[HSE06 hybrid DFT] V_O–N complex near the a-SiO2/a-InGaZnO4 interface, model 2, within non-crystalline InGaZnO4, 1.2 Å from interface no. 1 (remark: one site in one model; this method missed its lab check): Fermi contact coupling of 14N at the atom carrying the most spin, charge state +3 = 16.5 MHz
[HSE06 hybrid DFT] O vacancy with added N near the amorphous HfO2/amorphous In2O3 interface, within non-crystalline HfO2, 5.4 Å from interface no. 1 (remark: one site in one model; the defect moves or rebonds away from this site; this method missed its lab check): Fermi contact coupling of 14N at the atom carrying the most spin, charge state +4 = 45.9 MHz
[HSE06 hybrid DFT] an O vacancy with added N near the interface of orthorhombic Hf0.5Zr0.5O2(100) on amorphous SiO2, 0.3 Å into the orthorhombic Hf0.5Zr0.5O2 from interface 1 (remark: one site in one model; the passivant doesn't stay bonded at the defect; this method missed its lab check): Fermi contact coupling of 14N at the atom carrying the most spin, charge state +4 = 10.8 MHz
[HSE06 hybrid DFT] an N dangling bond (backed by two Si and one Ga) near the interface of Si3N4 on the polar faces of Al0.25Ga0.75N, 1.4 Å into the amorphous Si3N4 from interface 1, the metal face, (0001), of Al0.25Ga0.75N against Si3N4 (remark: one site in one model; this method missed its lab check): Fermi contact coupling of 14N at the atom carrying the most spin, charge state 0 = 34.4 MHz